Computed values

1. La2MnFeO6 (Fm-3m): PET-OMat-S (machine-learned potential) shear modulus (VRH average) 53.63 GPa, E_VRH 138.9 GPa, second-order elastic constant C11 147.8 GPa, second-order elastic constant C12 95.83 GPa, second-order elastic constant C44 86.70 GPa, isotropic Poisson ratio (VRH) 0.295
2. ScAlN2 (P4/mmm, No. 123): DFT (PBEsol) shear modulus (VRH average) 178.1 GPa, E_VRH 423.3 GPa, second-order elastic constant C11 487.7 GPa, second-order elastic constant C12 63.88 GPa, second-order elastic constant C13 133.1 GPa